Relaxed structures from a DFT study of F on S's site beside a vacancy of S across the layer in free-standing monolayer 2H-WS2

They can include metastable forms and reference structures, such as a clean host or a free molecule. Learned potentials proposed many of the starting structures, and made any amorphous part.

A slab (FS70W36, charge +2, net moment 1 μB), relaxed in r2SCAN+rVV10:
107
Lattice="19.0199 0 0 -9.5099 16.4717 0 0 0 19" pbc="T T F"
S 3.065 1.846 7.947
S 6.309 1.834 7.93
S 9.512 1.832 7.929
S 12.713 1.834 7.936
S 1.546 4.475 7.947
S 4.736 4.564 7.929
S 7.92 4.572 7.924
S 11.103 4.572 7.927
S 14.284 4.563 7.936
S -3.158 7.289 7.933
S 0 7.275 7.937
S 3.158 7.291 7.929
S 6.335 7.316 7.924
S 9.511 7.32 7.925
S 12.686 7.315 7.927
S -4.757 10.064 7.928
S -1.585 10.052 7.93
S 1.585 10.053 7.929
S 4.758 10.065 7.927
S 7.927 10.073 7.926
S 11.094 10.072 7.926
S -6.36 12.836 7.932
S -3.181 12.817 7.93
S 0.001 12.811 7.93
S 3.182 12.818 7.932
S 6.36 12.837 7.934
S 9.51 12.833 7.934
S -7.993 15.639 7.949
S -4.793 15.578 7.937
S -1.595 15.563 7.93
S 1.598 15.563 7.932
S 4.794 15.579 7.942
S 15.955 1.846 7.953
S -1.547 4.475 7.951
S 7.992 15.639 7.952
W 3.119 0.03 9.506
W 6.321 0.008 9.489
W 9.511 0.003 9.488
W 12.7 0.008 9.494
W 15.903 0.03 9.511
W 0.001 0.117 9.519
W -1.482 2.686 9.52
W 1.483 2.685 9.516
W 4.718 2.744 9.496
W 7.914 2.745 9.485
W 11.107 2.745 9.488
W 14.303 2.744 9.503
W 0.001 5.429 9.507
W -3.151 5.458 9.501
W 3.151 5.458 9.495
W 6.332 5.485 9.485
W 9.51 5.488 9.484
W 12.689 5.485 9.49
W -4.749 8.225 9.487
W -1.582 8.214 9.49
W 1.583 8.214 9.489
W 4.75 8.225 9.484
W 7.924 8.236 9.483
W 11.097 8.236 9.485
W -6.346 10.99 9.486
W -3.173 10.979 9.487
W 0 10.974 9.487
W 3.173 10.979 9.487
W 6.346 10.991 9.486
W 9.51 10.99 9.488
W -4.772 13.739 9.49
W -1.591 13.729 9.487
W 1.591 13.729 9.489
W 4.773 13.739 9.493
W -7.943 13.759 9.499
W 7.943 13.758 9.501
F 0.002 1.83 10.873
S 6.32 1.835 11.047
S 9.509 1.834 11.044
S 7.921 4.574 11.044
S 11.098 4.574 11.048
S 3.165 7.3 11.047
S 6.337 7.317 11.044
S 9.51 7.32 11.043
S 12.683 7.319 11.047
S -4.758 10.064 11.044
S -1.586 10.056 11.045
S 1.587 10.055 11.045
S 4.758 10.063 11.043
S 7.926 10.068 11.046
S 11.095 10.069 11.046
S -6.354 12.825 11.049
S -3.179 12.815 11.045
S 0 12.81 11.045
S 3.179 12.814 11.047
S -1.593 15.562 11.045
S 1.592 15.562 11.048
S 12.7 1.835 11.053
S 3.102 1.852 11.07
S 15.92 1.852 11.076
S -1.567 4.505 11.074
S 1.571 4.504 11.07
S 4.747 4.57 11.051
S 14.273 4.571 11.057
S -3.164 7.301 11.051
S 0.001 7.29 11.051
S 6.355 12.824 11.051
S 9.511 12.82 11.055
S -7.976 15.606 11.073
S -4.78 15.571 11.051
S 4.781 15.571 11.056
S 7.98 15.605 11.075

A slab (FS70W36, charge +1), relaxed in r2SCAN+rVV10:
107
Lattice="19.0199 0 0 -9.5099 16.4717 0 0 0 19" pbc="T T F"
S 6.308 1.835 7.934
S 9.509 1.832 7.928
S 12.71 1.835 7.93
S 15.954 1.846 7.949
S 4.737 4.565 7.935
S 7.918 4.573 7.926
S 11.1 4.573 7.924
S 14.283 4.565 7.931
S -3.159 7.291 7.933
S 0 7.276 7.943
S 3.158 7.29 7.935
S 6.334 7.316 7.926
S 9.509 7.32 7.923
S 12.685 7.316 7.924
S -4.757 10.064 7.929
S -1.585 10.052 7.932
S 1.585 10.052 7.932
S 4.757 10.063 7.929
S 7.926 10.071 7.925
S 11.094 10.072 7.925
S -6.359 12.835 7.933
S -3.181 12.817 7.932
S -0.001 12.81 7.931
S 3.18 12.816 7.931
S 6.359 12.834 7.931
S 9.51 12.831 7.932
S -4.793 15.578 7.942
S -1.597 15.562 7.932
S 1.595 15.562 7.93
S 4.792 15.577 7.939
S 7.992 15.636 7.95
S 3.067 1.847 7.953
S -1.547 4.477 7.951
S 1.548 4.477 7.953
S -7.991 15.637 7.951
W 3.119 0.029 9.511
W 6.321 0.008 9.494
W 9.51 0.003 9.489
W 12.698 0.008 9.491
W 15.901 0.029 9.508
W 0 0.116 9.52
W -1.483 2.685 9.519
W 1.482 2.685 9.522
W 4.719 2.745 9.504
W 7.914 2.745 9.489
W 11.106 2.745 9.487
W 14.301 2.745 9.499
W 0 5.43 9.512
W -3.152 5.458 9.501
W 3.152 5.458 9.504
W 6.333 5.486 9.491
W 9.51 5.489 9.486
W 12.687 5.486 9.489
W -4.75 8.225 9.488
W -1.583 8.214 9.495
W 1.583 8.215 9.495
W 4.749 8.225 9.49
W 7.923 8.236 9.486
W 11.096 8.236 9.486
W -6.346 10.99 9.488
W -3.173 10.978 9.49
W 0 10.974 9.492
W 3.173 10.979 9.49
W 6.345 10.99 9.488
W 9.51 10.989 9.489
W -4.772 13.737 9.494
W -1.591 13.729 9.491
W 1.591 13.729 9.49
W 4.772 13.738 9.492
W -7.943 13.757 9.501
W 7.943 13.756 9.5
F -0.002 1.828 10.877
S 9.511 1.834 11.048
S 11.098 4.574 11.049
S 9.51 7.32 11.048
S 12.681 7.318 11.049
S -4.759 10.063 11.049
S 4.759 10.064 11.049
S 7.925 10.068 11.05
S 11.094 10.068 11.05
S 3.179 12.815 11.05
S 1.592 15.562 11.049
S 6.322 1.835 11.056
S 12.698 1.835 11.052
S 3.101 1.851 11.077
S 15.917 1.851 11.073
S -1.571 4.504 11.075
S 1.569 4.504 11.077
S 4.749 4.571 11.06
S 7.923 4.574 11.05
S 14.271 4.57 11.057
S -3.167 7.301 11.055
S -0.001 7.292 11.058
S 3.166 7.302 11.056
S 6.338 7.319 11.051
S -1.587 10.056 11.052
S 1.586 10.057 11.052
S -6.355 12.823 11.054
S -3.179 12.814 11.051
S 0 12.811 11.05
S 6.354 12.824 11.053
S 9.509 12.818 11.057
S -7.978 15.604 11.075
S -4.779 15.57 11.057
S -1.592 15.562 11.051
S 4.779 15.57 11.054
S 7.977 15.603 11.073

A slab (FS70W36, net moment 1 μB), relaxed in r2SCAN+rVV10:
107
Lattice="19.0199 0 0 -9.5099 16.4717 0 0 0 19" pbc="T T F"
S 6.314 1.837 7.927
S 9.51 1.831 7.919
S 12.705 1.832 7.924
S 15.929 1.827 7.928
S 3.089 1.852 7.944
S 4.741 4.565 7.934
S 7.921 4.574 7.918
S 11.102 4.572 7.915
S 14.285 4.56 7.925
S -3.155 7.282 7.918
S 0.003 7.265 7.93
S 3.162 7.286 7.925
S 6.337 7.317 7.916
S 9.511 7.323 7.911
S 12.686 7.315 7.911
S -1.584 10.048 7.914
S 1.585 10.047 7.917
S -4.757 10.064 7.911
S 4.757 10.064 7.916
S 7.926 10.077 7.911
S 11.094 10.078 7.909
S -6.361 12.845 7.915
S -3.18 12.816 7.915
S -0.001 12.808 7.916
S 3.177 12.813 7.919
S 6.356 12.84 7.919
S 9.509 12.845 7.917
S -4.788 15.581 7.929
S -1.596 15.562 7.919
S 1.591 15.56 7.921
S 4.776 15.571 7.929
S -7.999 15.663 7.94
S 7.969 15.651 7.928
S -1.55 4.446 7.954
S 1.566 4.463 7.957
W 3.134 0.037 9.502
W 6.326 0.006 9.485
W 9.508 0 9.479
W 12.69 0.003 9.485
W 15.872 0.022 9.504
W -0.041 0.16 9.489
W 17.495 2.621 9.517
W 1.542 2.679 9.547
W 4.732 2.744 9.504
W 7.919 2.745 9.481
W 11.104 2.744 9.479
W 14.294 2.738 9.494
W 0.007 5.423 9.5
W 3.159 5.461 9.503
W 6.338 5.489 9.484
W 9.513 5.491 9.475
W 12.688 5.485 9.478
W 15.869 5.453 9.493
W -4.746 8.225 9.472
W -1.581 8.21 9.477
W 1.583 8.212 9.482
W 4.751 8.228 9.478
W 7.926 8.241 9.473
W 11.098 8.241 9.47
W -6.345 10.997 9.469
W -3.172 10.977 9.471
W -0.001 10.97 9.474
W 3.17 10.976 9.476
W 6.345 10.995 9.474
W 9.51 10.998 9.472
W -4.769 13.74 9.477
W -1.591 13.726 9.476
W 1.587 13.725 9.478
W 4.764 13.736 9.482
W -7.944 13.77 9.484
W 7.939 13.767 9.485
F 0.009 1.842 10.873
S 6.335 1.832 11.049
S 9.512 1.831 11.039
S 12.691 1.833 11.046
S 7.929 4.577 11.041
S 11.099 4.576 11.038
S 14.272 4.571 11.047
S -3.163 7.299 11.039
S -0.001 7.286 11.041
S 3.168 7.308 11.047
S 6.343 7.325 11.039
S 9.514 7.326 11.033
S 12.684 7.322 11.033
S -4.759 10.065 11.029
S -1.587 10.053 11.033
S 1.584 10.054 11.036
S 4.759 10.067 11.035
S 7.928 10.076 11.033
S 11.095 10.076 11.03
S -6.357 12.832 11.036
S -3.179 12.81 11.033
S -0.003 12.805 11.035
S 3.173 12.809 11.038
S 6.355 12.828 11.039
S 9.511 12.83 11.038
S -7.986 15.623 11.047
S -4.775 15.565 11.046
S -1.591 15.556 11.04
S 1.585 15.556 11.041
S 3.144 1.837 11.091
S 15.89 1.839 11.08
S -1.566 4.498 11.058
S 1.574 4.529 11.081
S 4.758 4.576 11.057
S 4.763 15.56 11.053
S 7.972 15.612 11.059

A slab (FS70W36, charge +1), relaxed in HSE06:
107
Lattice="18.9535 0 0 -9.4768 16.4142 0 0 0 19" pbc="T T F"
S 6.288 1.828 7.936
S 9.477 1.826 7.932
S 12.666 1.828 7.937
S 4.721 4.549 7.936
S 14.233 4.549 7.937
S 7.892 4.557 7.929
S 11.062 4.557 7.929
S -3.148 7.266 7.937
S 0 7.251 7.946
S 3.148 7.266 7.937
S 6.313 7.291 7.929
S 9.477 7.295 7.927
S 12.64 7.291 7.929
S -4.741 10.029 7.932
S -1.58 10.018 7.936
S 1.579 10.018 7.936
S 4.741 10.029 7.932
S 7.898 10.037 7.929
S 11.055 10.037 7.929
S -6.337 12.79 7.937
S -3.17 12.772 7.935
S 0 12.766 7.935
S 3.17 12.773 7.936
S 6.337 12.79 7.937
S 9.476 12.787 7.937
S -4.776 15.524 7.946
S -1.59 15.508 7.935
S 1.591 15.508 7.936
S 4.777 15.524 7.947
S 3.058 1.84 7.957
S 15.896 1.841 7.958
S -1.544 4.462 7.958
S 1.542 4.462 7.958
S -7.963 15.582 7.958
S 7.963 15.582 7.958
W 3.109 0.029 9.512
W 6.3 0.008 9.493
W 9.477 0.003 9.489
W 12.654 0.008 9.494
W 15.845 0.029 9.513
W 0 0.113 9.526
W -1.481 2.679 9.526
W 1.481 2.678 9.525
W 4.704 2.736 9.5
W 7.887 2.736 9.487
W 11.067 2.736 9.488
W 14.25 2.736 9.502
W -3.142 5.441 9.502
W 0 5.413 9.513
W 3.141 5.44 9.501
W 6.311 5.467 9.488
W 9.477 5.47 9.485
W 12.643 5.467 9.489
W -4.733 8.197 9.488
W -1.578 8.187 9.494
W 1.577 8.187 9.493
W 4.733 8.197 9.488
W 7.896 8.207 9.485
W 11.057 8.208 9.485
W -3.162 10.941 9.489
W 0 10.936 9.49
W 3.162 10.941 9.489
W -6.324 10.952 9.488
W 6.323 10.952 9.488
W 9.477 10.951 9.489
W -7.916 13.709 9.501
W -4.755 13.69 9.493
W -1.585 13.681 9.49
W 1.585 13.681 9.49
W 4.755 13.69 9.494
W 7.915 13.709 9.501
F 0.001 1.823 10.872
S 6.301 1.829 11.049
S 9.477 1.828 11.043
S 12.652 1.83 11.05
S 7.895 4.559 11.044
S 11.058 4.559 11.044
S -3.156 7.278 11.05
S 3.155 7.277 11.049
S 6.316 7.293 11.044
S 9.477 7.295 11.042
S 12.637 7.293 11.044
S -4.742 10.029 11.043
S -1.581 10.022 11.046
S 1.581 10.022 11.046
S 4.742 10.028 11.043
S 7.898 10.033 11.044
S 11.055 10.033 11.044
S -6.331 12.778 11.049
S -3.167 12.769 11.046
S 0 12.766 11.045
S 3.167 12.769 11.046
S 6.331 12.778 11.05
S -1.586 15.507 11.046
S 1.586 15.507 11.046
S 3.097 1.846 11.072
S 15.857 1.847 11.073
S -1.568 4.494 11.073
S 1.568 4.493 11.072
S 4.733 4.556 11.052
S 14.22 4.557 11.054
S 0 7.269 11.053
S 9.477 12.773 11.053
S -7.948 15.545 11.072
S -4.76 15.515 11.052
S 4.761 15.515 11.053
S 7.948 15.545 11.073

A slab (FS70W36, net moment 1 μB), relaxed in HSE06:
107
Lattice="18.9535 0 0 -9.4768 16.4142 0 0 0 19" pbc="T T F"
S 3.081 1.839 7.949
S 6.292 1.828 7.93
S 9.476 1.824 7.921
S 12.66 1.825 7.929
S 15.87 1.825 7.939
S 4.722 4.547 7.936
S 14.233 4.545 7.93
S 7.891 4.557 7.918
S 11.061 4.556 7.916
S 0.001 7.238 7.934
S -3.147 7.256 7.922
S 3.149 7.258 7.927
S 6.313 7.29 7.916
S 9.476 7.297 7.91
S 12.64 7.289 7.913
S -4.741 10.029 7.913
S -1.58 10.012 7.916
S 1.579 10.011 7.918
S 4.74 10.029 7.916
S 7.897 10.043 7.91
S 11.054 10.043 7.909
S -6.339 12.8 7.918
S -3.169 12.771 7.917
S -0.001 12.763 7.917
S 3.166 12.77 7.92
S 6.335 12.798 7.921
S 9.476 12.802 7.918
S -4.77 15.525 7.935
S -1.59 15.507 7.922
S 1.586 15.506 7.923
S 4.762 15.52 7.936
S -7.964 15.607 7.946
S 7.947 15.603 7.94
S -1.552 4.432 7.965
S 1.559 4.442 7.967
W 3.127 0.031 9.506
W 6.306 0.005 9.484
W 9.475 -0.001 9.477
W 12.645 0.003 9.485
W 15.817 0.025 9.509
W -0.022 0.16 9.497
W 17.419 2.623 9.533
W 4.716 2.733 9.502
W 7.891 2.735 9.478
W 11.063 2.735 9.477
W 14.239 2.73 9.496
W 0.002 5.405 9.502
W 3.147 5.441 9.501
W 15.808 5.436 9.495
W 6.315 5.469 9.48
W 9.477 5.472 9.471
W 12.64 5.467 9.476
W -4.733 8.197 9.469
W -1.577 8.182 9.476
W 1.576 8.183 9.479
W 4.734 8.199 9.473
W 7.897 8.213 9.467
W 11.057 8.212 9.465
W -3.161 10.938 9.468
W -0.001 10.931 9.471
W 3.159 10.938 9.471
W -6.324 10.957 9.466
W 6.323 10.957 9.469
W 9.476 10.96 9.467
W -7.917 13.72 9.483
W -4.752 13.69 9.477
W -1.585 13.677 9.473
W 1.581 13.677 9.475
W 4.748 13.688 9.48
W 7.913 13.72 9.484
W 1.543 2.655 9.551
F 0.004 1.836 10.873
S 6.315 1.825 11.044
S 9.477 1.824 11.033
S 12.641 1.826 11.042
S 4.741 4.56 11.05
S 7.9 4.561 11.033
S 11.057 4.561 11.031
S 14.216 4.559 11.043
S -3.156 7.278 11.034
S -0.002 7.263 11.035
S 3.157 7.283 11.039
S 6.32 7.3 11.029
S 9.478 7.302 11.024
S 12.636 7.298 11.026
S -4.744 10.03 11.021
S -1.582 10.018 11.025
S 1.578 10.019 11.028
S 4.743 10.032 11.025
S 7.9 10.041 11.024
S 11.054 10.04 11.022
S -6.334 12.784 11.029
S -3.166 12.764 11.027
S -0.002 12.759 11.027
S 3.162 12.763 11.03
S 6.333 12.782 11.032
S 9.477 12.783 11.031
S -4.752 15.506 11.043
S -1.583 15.5 11.034
S 1.579 15.5 11.034
S 4.744 15.504 11.048
S -7.953 15.561 11.048
S 3.141 1.829 11.091
S 15.819 1.832 11.085
S -1.567 4.496 11.061
S 1.569 4.514 11.075
S 7.946 15.556 11.055

A slab (FS70W36, charge -1), relaxed in r2SCAN+rVV10:
107
Lattice="19.0199 0 0 -9.5099 16.4717 0 0 0 19" pbc="T T F"
S 6.314 1.836 7.923
S 9.507 1.829 7.912
S 12.699 1.826 7.916
S 15.904 1.803 7.901
S 3.091 1.864 7.942
S 4.747 4.568 7.934
S 7.924 4.575 7.911
S 11.105 4.571 7.906
S 14.293 4.556 7.918
S -3.149 7.275 7.909
S 0.007 7.256 7.926
S 3.162 7.284 7.921
S 6.339 7.32 7.911
S 9.514 7.326 7.904
S 12.69 7.315 7.904
S -1.584 10.044 7.907
S 1.582 10.042 7.911
S -4.756 10.065 7.904
S 4.755 10.064 7.911
S 7.927 10.084 7.904
S 11.095 10.084 7.902
S -3.182 12.817 7.908
S -0.006 12.804 7.91
S 3.169 12.807 7.913
S 6.351 12.84 7.914
S -6.363 12.855 7.907
S 9.51 12.86 7.913
S -4.791 15.587 7.926
S -1.6 15.561 7.913
S 1.582 15.555 7.914
S 4.753 15.558 7.918
S 7.937 15.649 7.905
S -8.012 15.692 7.947
S -1.535 4.417 7.961
S 1.58 4.453 7.958
W 6.326 0.005 9.481
W 15.835 0.007 9.498
W 3.15 0.061 9.503
W 18.9 0.193 9.47
W 17.471 2.536 9.499
W 4.74 2.748 9.504
W 7.92 2.746 9.474
W 11.102 2.742 9.47
W 14.289 2.729 9.485
W -3.142 5.447 9.484
W 0.031 5.418 9.499
W 3.166 5.464 9.504
W 6.345 5.493 9.479
W 9.517 5.492 9.466
W 12.692 5.483 9.468
W -4.741 8.223 9.463
W -1.578 8.205 9.47
W 1.582 8.209 9.478
W 4.752 8.229 9.472
W 7.929 8.246 9.465
W 11.102 8.244 9.461
W -6.343 11.003 9.461
W -3.171 10.976 9.463
W -0.003 10.966 9.468
W 3.166 10.972 9.47
W 6.343 10.997 9.467
W 9.511 11.007 9.464
W -4.769 13.743 9.471
W -1.593 13.724 9.47
W 1.58 13.72 9.472
W 4.753 13.73 9.477
W -7.942 13.784 9.478
W 7.93 13.774 9.479
W -0.007 16.469 9.473
W 3.169 16.468 9.479
W 1.561 2.683 9.566
F 0.039 1.86 10.879
S 6.342 1.833 11.047
S 9.511 1.83 11.032
S 12.685 1.83 11.038
S -1.56 4.465 11.033
S 7.935 4.579 11.034
S 11.103 4.576 11.029
S 14.278 4.568 11.034
S -3.158 7.292 11.031
S -0.001 7.28 11.037
S 3.172 7.311 11.044
S 6.348 7.33 11.032
S 9.518 7.33 11.023
S 12.688 7.321 11.022
S -1.589 10.048 11.025
S -4.759 10.065 11.019
S 1.58 10.05 11.032
S 4.759 10.067 11.028
S 7.931 10.082 11.025
S 11.097 10.081 11.02
S -6.359 12.84 11.029
S -3.181 12.809 11.026
S -0.008 12.801 11.029
S 3.165 12.802 11.033
S 6.351 12.828 11.033
S 9.512 12.843 11.027
S -8.004 15.645 11.025
S -4.774 15.566 11.045
S -1.593 15.553 11.035
S 1.576 15.551 11.035
S 3.169 1.84 11.099
S 15.868 1.822 11.083
S 1.589 4.541 11.084
S 4.769 4.582 11.056
S 4.74 15.548 11.054
S 7.947 15.611 11.06

A slab (FS70W36, charge -1, net moment 2 μB), relaxed in r2SCAN+rVV10:
107
Lattice="19.0199 0 0 -9.5099 16.4717 0 0 0 19" pbc="T T F"
S 3.069 1.847 7.942
S 6.308 1.833 7.926
S 9.511 1.832 7.921
S 12.714 1.833 7.928
S 15.951 1.848 7.945
S -1.55 4.479 7.944
S 1.55 4.479 7.943
S 4.732 4.561 7.933
S 7.918 4.572 7.92
S 11.104 4.572 7.921
S 14.289 4.561 7.936
S -3.156 7.29 7.928
S 0 7.279 7.936
S 3.157 7.29 7.926
S 6.334 7.315 7.92
S 9.511 7.32 7.918
S 12.687 7.315 7.921
S -4.756 10.064 7.921
S -1.584 10.054 7.92
S 1.585 10.055 7.92
S 4.757 10.065 7.92
S 7.927 10.074 7.92
S 11.094 10.074 7.921
S -6.359 12.838 7.927
S -3.179 12.816 7.92
S 0.001 12.811 7.919
S 3.18 12.817 7.92
S 6.36 12.838 7.927
S 9.51 12.838 7.935
S -7.99 15.634 7.943
S -4.79 15.576 7.936
S -1.593 15.561 7.92
S 1.596 15.562 7.92
S 4.791 15.577 7.938
S 7.991 15.635 7.945
W 3.126 0.025 9.505
W 6.327 0.003 9.485
W 9.511 0 9.479
W 12.694 0.003 9.487
W 15.895 0.026 9.507
W 0.001 0.095 9.528
W -1.502 2.698 9.529
W 1.502 2.697 9.526
W 4.72 2.74 9.5
W 7.915 2.742 9.48
W 11.107 2.742 9.482
W 14.301 2.74 9.502
W 0.001 5.439 9.506
W -3.147 5.462 9.502
W 3.148 5.462 9.5
W 6.332 5.485 9.483
W 9.511 5.488 9.479
W 12.69 5.485 9.486
W -4.747 8.227 9.481
W -1.58 8.222 9.486
W 1.582 8.222 9.485
W 4.748 8.227 9.48
W 7.923 8.237 9.479
W 11.098 8.237 9.479
W -6.343 10.991 9.481
W -3.17 10.98 9.479
W 0.001 10.976 9.479
W 3.171 10.981 9.479
W 6.344 10.991 9.481
W 9.511 10.991 9.485
W -4.764 13.736 9.485
W -1.588 13.728 9.479
W 1.589 13.728 9.479
W 4.766 13.736 9.486
W -7.938 13.76 9.501
W 7.939 13.759 9.502
F 0 1.83 10.871
S 6.325 1.831 11.046
S 9.51 1.831 11.039
S 12.695 1.831 11.049
S 7.922 4.572 11.041
S 11.098 4.573 11.042
S -3.163 7.307 11.048
S 0.001 7.299 11.047
S 3.164 7.306 11.046
S 6.337 7.319 11.041
S 9.51 7.32 11.039
S 12.684 7.319 11.042
S -4.755 10.065 11.039
S -1.584 10.061 11.041
S 1.586 10.061 11.04
S 4.756 10.065 11.038
S 7.925 10.069 11.041
S 11.096 10.07 11.042
S -6.348 12.824 11.047
S -3.173 12.813 11.04
S 0 12.811 11.038
S 3.174 12.813 11.041
S 6.349 12.823 11.048
S -4.773 15.567 11.047
S -1.588 15.558 11.04
S 1.589 15.558 11.041
S 4.774 15.567 11.048
S 3.124 1.836 11.079
S 15.896 1.836 11.082
S -1.566 4.533 11.081
S 1.569 4.532 11.079
S 4.747 4.57 11.051
S 14.274 4.57 11.053
S 9.511 12.821 11.052
S -7.952 15.593 11.08
S 7.954 15.593 11.081

A slab (FS70W36, charge -1), relaxed in HSE06:
107
Lattice="18.9535 0 0 -9.4768 16.4142 0 0 0 19" pbc="T T F"
S 6.294 1.83 7.927
S 9.474 1.822 7.914
S 12.652 1.82 7.918
S 15.846 1.798 7.908
S 3.087 1.856 7.949
S 14.24 4.541 7.919
S 4.73 4.551 7.938
S 7.895 4.559 7.912
S 11.064 4.555 7.906
S -3.139 7.248 7.91
S 0.008 7.226 7.93
S 3.151 7.256 7.925
S 6.316 7.294 7.911
S 9.48 7.301 7.902
S 12.645 7.29 7.901
S -4.74 10.03 7.902
S -1.578 10.006 7.908
S 1.577 10.005 7.913
S 4.738 10.028 7.91
S 7.899 10.05 7.902
S 11.056 10.051 7.899
S -6.34 12.813 7.908
S -3.17 12.772 7.909
S -0.005 12.758 7.911
S 3.158 12.763 7.914
S 6.328 12.799 7.914
S 9.477 12.819 7.911
S -4.771 15.534 7.931
S -1.594 15.506 7.916
S 1.576 15.5 7.916
S 4.738 15.507 7.923
S 7.91 15.603 7.912
S -1.534 4.4 7.97
S 1.577 4.429 7.972
S -7.978 15.643 7.953
W 6.307 0.004 9.481
W 15.777 0.011 9.501
W 3.146 0.059 9.507
W -0.111 0.196 9.474
W 17.395 2.532 9.511
W 4.727 2.739 9.505
W 7.895 2.737 9.472
W 11.062 2.734 9.467
W 14.234 2.721 9.484
W 0.027 5.396 9.499
W 3.157 5.443 9.505
W 15.817 5.427 9.482
W 6.324 5.474 9.476
W 9.483 5.475 9.461
W 12.645 5.465 9.462
W -4.726 8.195 9.456
W -1.573 8.175 9.467
W 1.577 8.179 9.476
W 4.736 8.2 9.469
W 7.901 8.219 9.459
W 11.062 8.217 9.453
W -3.16 10.937 9.458
W -0.003 10.927 9.464
W 3.155 10.934 9.466
W -6.322 10.965 9.455
W 6.321 10.959 9.461
W 9.477 10.97 9.456
W -7.916 13.737 9.474
W -4.751 13.695 9.469
W -1.587 13.676 9.466
W 1.574 13.672 9.469
W 4.736 13.682 9.474
W 7.903 13.728 9.474
W -0.006 16.411 9.47
W 3.156 16.411 9.477
W 1.565 2.657 9.574
F 0.028 1.848 10.881
S 6.324 1.827 11.042
S 9.479 1.824 11.025
S 12.636 1.825 11.031
S -1.56 4.458 11.033
S 7.909 4.565 11.026
S 11.063 4.562 11.019
S 14.223 4.555 11.027
S -3.151 7.268 11.022
S -0.001 7.254 11.03
S 3.162 7.287 11.038
S 6.327 7.307 11.023
S 9.485 7.307 11.012
S 12.641 7.298 11.011
S -4.744 10.03 11.008
S -1.584 10.012 11.016
S 1.575 10.015 11.023
S 4.744 10.033 11.019
S 7.904 10.049 11.013
S 11.057 10.048 11.008
S -6.337 12.794 11.019
S -3.169 12.762 11.018
S -0.007 12.754 11.021
S 3.154 12.757 11.025
S 6.33 12.784 11.023
S 9.478 12.798 11.017
S -4.75 15.508 11.042
S -1.585 15.497 11.029
S 1.57 15.495 11.028
S 4.72 15.492 11.048
S -7.971 15.587 11.024
S 3.171 1.831 11.101
S 15.798 1.817 11.084
S 1.583 4.525 11.08
S 4.755 4.568 11.051
S 7.921 15.555 11.054

A slab (FS70W36, charge -1, net moment 2 μB), relaxed in HSE06:
107
Lattice="18.9535 0 0 -9.4768 16.4142 0 0 0 19" pbc="T T F"
S 3.061 1.841 7.949
S 6.287 1.827 7.928
S 9.478 1.825 7.923
S 12.669 1.828 7.932
S 1.546 4.465 7.949
S 4.717 4.546 7.935
S 14.238 4.546 7.939
S 7.891 4.556 7.922
S 11.065 4.556 7.924
S -3.147 7.265 7.93
S 0 7.255 7.939
S 3.147 7.265 7.928
S 6.312 7.29 7.922
S 9.477 7.295 7.921
S 12.642 7.289 7.923
S -4.74 10.029 7.923
S -1.579 10.019 7.922
S 1.58 10.02 7.922
S 4.741 10.03 7.922
S 7.899 10.039 7.923
S 11.055 10.038 7.923
S -6.337 12.792 7.93
S -3.168 12.771 7.922
S 0.001 12.766 7.92
S 3.169 12.772 7.923
S 6.338 12.792 7.931
S 9.477 12.792 7.938
S -4.772 15.521 7.938
S -1.588 15.507 7.922
S 1.59 15.508 7.923
S 4.774 15.522 7.942
S 15.892 1.842 7.953
S -1.547 4.465 7.951
S -7.962 15.577 7.95
S 7.962 15.578 7.953
W 3.12 0.022 9.505
W 6.305 0.003 9.482
W 9.477 0 9.477
W 12.649 0.003 9.486
W 15.835 0.023 9.509
W 0.001 0.087 9.535
W -1.503 2.692 9.536
W 1.504 2.691 9.532
W 4.706 2.731 9.498
W 7.888 2.733 9.478
W 11.067 2.733 9.48
W 14.248 2.732 9.502
W -3.139 5.445 9.501
W 0 5.424 9.506
W 3.14 5.444 9.498
W 6.31 5.466 9.481
W 9.477 5.468 9.477
W 12.644 5.467 9.484
W -4.731 8.199 9.479
W -1.576 8.193 9.483
W 1.577 8.193 9.482
W 4.732 8.199 9.477
W 7.896 8.208 9.477
W 11.059 8.208 9.477
W -3.159 10.942 9.476
W 0.001 10.938 9.476
W 3.16 10.942 9.476
W -6.321 10.952 9.479
W 6.321 10.952 9.479
W 9.477 10.952 9.483
W -7.91 13.708 9.5
W -4.747 13.687 9.483
W -1.582 13.68 9.476
W 1.584 13.68 9.477
W 4.749 13.688 9.485
W 7.911 13.708 9.501
F 0.001 1.823 10.87
S 6.305 1.824 11.04
S 9.476 1.824 11.032
S 12.648 1.825 11.043
S 4.733 4.555 11.044
S 7.895 4.557 11.034
S 11.058 4.557 11.036
S 14.221 4.556 11.048
S -3.153 7.284 11.041
S 0.001 7.277 11.041
S 3.154 7.283 11.04
S 6.315 7.293 11.033
S 9.477 7.295 11.032
S 12.639 7.294 11.035
S -4.738 10.03 11.032
S -1.579 10.027 11.033
S 1.58 10.026 11.033
S 4.739 10.029 11.031
S 7.897 10.033 11.035
S 11.058 10.034 11.035
S -6.324 12.777 11.041
S -3.162 12.768 11.033
S 0 12.766 11.03
S 3.162 12.767 11.034
S 6.326 12.776 11.042
S 9.478 12.773 11.047
S -4.752 15.51 11.041
S -1.583 15.504 11.033
S 1.583 15.503 11.034
S 4.754 15.51 11.044
S 3.122 1.828 11.075
S 15.832 1.829 11.08
S -1.564 4.526 11.078
S 1.566 4.524 11.075
S -7.918 15.532 11.077
S 7.921 15.532 11.079
